r2SCAN+rVV10 gives monoclinic (P21/c) Hf0.5Zr0.5O2 with Ge on 6.25% of the cation sites (clamped to the polar phase's (001) plane at +1% biaxial strain, in its own lowest orientation, one quasi-random Hf15Zr15Ge2O64 cell) a CN_eff(Ge) of 5.6, an average bond length of Ge of 1.920 Å, a CN_eff(Hf) of 6.6, an average bond length of Hf of 2.116 Å, a CN_eff(Zr) of 6.5 and an average bond length of Zr of 2.124 Å.